DFT results

r²SCAN with HSE06 band edges predicts that Mg on the Ga site in ZnGa₂Se₄ (zinc gallium selenide) [P4̄2m, No. 111] (remark: further charges may be stable) has a number of unpaired spins in charge state 0 of 1 and a number of unpaired spins in charge state -1 of 0.00.